Crystal  Symmetry  System  Functional  Remark  Top optical phonon [cm-1]
tetragonal Au2CuZn  P4/mmm, #123  -  LDA  without LO-TO splitting  184
Ruddlesden-Popper Ba2ZrO4  I4/mmm  at 12 GPa  r²SCAN  without LO-TO splitting  611
hexagonal AgAsCa  P63mc, #186  -  GGA-PBEsol  without LO-TO splitting  237
trigonal Cd3Ga2  P-3m1, #164  on the lattice of Ag3Ga2  r²SCAN  without LO-TO splitting  213
trigonal PtSnTe6Ti  P3m1, #156  -  r²SCAN+D3(BJ)  without LO-TO splitting  248
GeS2  I-42d  at 2 GPa  r²SCAN  without LO-TO splitting  413
Tl3RbS2  P-4m2  at 0.5 GPa  GGA-PBEsol  without LO-TO splitting  179
rhombohedral Al4InP5  R3m, #160  at 4.5 GPa  HSE  without LO-TO splitting  504